amorphous In-Ga-Zn oxide (In:Ga:Zn = 3:1:2), O atom (bonded to 1 In and 2 Zn; 3.43 Å from the defect) at an O vacancy (charge 0; the missing O was bonded to 1 In, 1 Ga and 2 Zn; nearest metals In at 1.4 Å, Zn at 1.8 Å, Zn at 2.6 Å, Ga at 3.0 Å and Ga at 3.6 Å)
functional: r2SCAN
remark: not checked against measurements; a learned potential made the glass; with the core hole its sign may differ
initial-state O 1s core-level binding energy shift relative to the O average in the defect-free film: -0.35 eV
initial-state contribution to the O 1s binding energy shift, referenced to the same atom with no defect present: -0.18 eV

amorphous InGaZnO₄ generated with a cooling rate of 270 K/ps, O atom (bonded to 2 In and 1 Ga; 3.74 Å from the defect) at an O vacancy holding two H (charge +2; as one H on metal and a hydroxyl; the missing O was bonded to 1 In, 1 Ga and 2 Zn; nearest metals Ga at 1.8 Å, Zn at 2.1 Å, In at 2.3 Å, Zn at 2.5 Å and Zn at 3.3 Å)
functional: r2SCAN
remark: not checked against measurements; a learned potential made the glass; without the cell's charged background, about 0.2 eV higher per unit of positive charge; with the core hole its sign may differ
initial-state O 1s core-level binding energy shift relative to the O average in the defect-free film: 0.24 eV
initial-state contribution to the O 1s binding energy shift, referenced to the same atom with no defect present: 0.03 eV

amorphous In-Ga oxide (In:Ga = 3:1), O atom (bonded to 2 In and 1 Ga; 3.83 Å from the defect) at an O vacancy holding one H (charge +1; as H on metal; the missing O was bonded to 3 In and 1 Ga; nearest metals Ga at 1.8 Å, In at 2.3 Å, In at 2.4 Å, In at 2.8 Å and In at 3.7 Å)
functional: r2SCAN
remark: not checked against measurements; a learned potential made the glass; without the cell's charged background, about 0.2 eV higher per unit of positive charge; with the core hole its sign may differ
initial-state O 1s core-level binding energy shift relative to the O average in the defect-free film: 0.40 eV
initial-state contribution to the O 1s binding energy shift, referenced to the same atom with no defect present: -0.04 eV

amorphous In-Ga-Zn oxide (In:Ga:Zn = 5:1:6), O atom (bonded to 3 In; 2.80 Å from the defect) at an O vacancy holding one H (charge -1; as H on metal; the missing O was bonded to 2 In and 2 Zn; nearest metals Zn at 1.8 Å, In at 2.0 Å, Zn at 2.3 Å, In at 2.7 Å and In at 3.7 Å)
functional: r2SCAN
remark: not checked against measurements; a learned potential made the glass; it may ionize in a larger cell; metals trap two of the electrons, and in HSE06 such forms are almost never as stable as charge +1; without the cell's charged background, about 0.2 eV higher per unit of positive charge; with the core hole its sign may differ
initial-state O 1s core-level binding energy shift relative to the O average in the defect-free film: -0.33 eV
initial-state contribution to the O 1s binding energy shift, referenced to the same atom with no defect present: -0.31 eV

amorphous In-Ga-Zn oxide (In:Ga:Zn = 2:1:1), O atom (bonded to 1 In, 2 Ga and 1 Zn; 3.09 Å from the defect) at interstitial H (charge +1; as a hydroxyl; nearest metals Zn at 2.3 Å, Zn at 2.3 Å, In at 2.6 Å, Ga at 2.8 Å and In at 3.0 Å)
functional: r2SCAN
remark: not checked against measurements; a learned potential made the glass; without the cell's charged background, about 0.2 eV higher per unit of positive charge; with the core hole its sign may differ
initial-state O 1s core-level binding energy shift relative to the O average in the defect-free film: 0.59 eV
initial-state contribution to the O 1s binding energy shift, referenced to the same atom with no defect present: -0.10 eV

amorphous In-Ga oxide (In:Ga = 1:5), O atom (bonded to 1 In and 2 Ga; 2.36 Å from the defect) at interstitial H (charge +1; as a hydroxyl; nearest metals In at 2.4 Å, Ga at 2.5 Å, In at 2.6 Å, Ga at 3.0 Å and Ga at 3.4 Å)
functional: r2SCAN
remark: not checked against measurements; a learned potential made the glass; without the cell's charged background, about 0.2 eV higher per unit of positive charge; with the core hole its sign may differ
initial-state O 1s core-level binding energy shift relative to the O average in the defect-free film: 0.14 eV
initial-state contribution to the O 1s binding energy shift, referenced to the same atom with no defect present: 0.06 eV

amorphous mixed oxide of indium, gallium and zinc in the atomic proportions 2:1:3, O atom (bonded to 1 In, 1 Ga and 2 Zn; 3.33 Å from the defect) at an O vacancy holding one H (charge +1; as H on metal; the missing O was bonded to 2 In and 1 Zn; nearest metals Zn at 1.8 Å, In at 2.0 Å, In at 2.3 Å, In at 3.3 Å and Zn at 3.5 Å)
functional: r2SCAN
remark: not checked against measurements; a learned potential made the glass; without the cell's charged background, about 0.2 eV higher per unit of positive charge; with the core hole its sign may differ
initial-state O 1s core-level binding energy shift relative to the O average in the defect-free film: -0.19 eV
initial-state contribution to the O 1s binding energy shift, referenced to the same atom with no defect present: -0.13 eV

amorphous In-Ga-Zn oxide (In:Ga:Zn = 2:1:2), O atom (bonded to 1 In and 3 Zn; 2.45 Å from the defect) at an O vacancy (charge +2; the missing O was bonded to 1 Ga and 3 Zn; nearest metals Ga at 2.1 Å, Zn at 2.2 Å, Zn at 2.3 Å, Zn at 2.7 Å and Zn at 3.2 Å)
functional: r2SCAN
remark: not checked against measurements; a learned potential made the glass; includes a lasting rearrangement of the glass; without the cell's charged background, about 0.2 eV higher per unit of positive charge; with the core hole its sign may differ
initial-state O 1s core-level binding energy shift relative to the O average in the defect-free film: 0.40 eV
initial-state contribution to the O 1s binding energy shift, referenced to the same atom with no defect present: 0.65 eV